Computed values

With r2SCAN+rVV10, we obtain for one HCl molecule in densified vitreous SiO2 (at one cell's bottleneck, in a ring of 11 Si and 11 O atoms, centred 1.39 Å from the nearest atom of the undisturbed glass, closest contact H to O 2.03 Å, at the transition state) (remark: the glass is a bond-switching model; for the intact gas, which may also react with the glass) a Bader charge of the molecule of 0.01 e, a bond length in the molecule of 1.289 Å, a largest displacement of an atom of the glass of 1.20 Å and a strain energy of the glass of 2.05 eV.